DFT results

With r2SCAN+rVV10, we obtain for a wurtzite Ga<sub>0.67</sub>Sc<sub>0.33</sub>N(0001) film sandwiched between N-terminated HfN(111) electrodes under short-circuit conditions (ordered-alloy slab of 8 cation planes, minority cations forming zigzag chains, NaCl-structure HfN strained to fit the slab, abrupt single-domain approximation, interface where the polarization points out of the slab) (remark: not checked against measurements; an electrode reconstructed) a N<sub>contacts</sub>/A for Ga(film)–N(electrode) of 7.0 per nm², a minimum Ga(film)–N(electrode) interatomic distance d<sub>min</sub> of 1.98 angstrom, an average contact length d<sub>avg</sub> from gallium in the film to nitrogen in the electrode of 1.98 angstrom, a N<sub>contacts</sub>/A for Sc(film)–N(electrode) of 3.5 per nm², a minimum Sc(film)–N(electrode) interatomic distance d<sub>min</sub> of 2.12 angstrom and an average contact length d<sub>avg</sub> from scandium in the film to nitrogen in the electrode of 2.12 angstrom.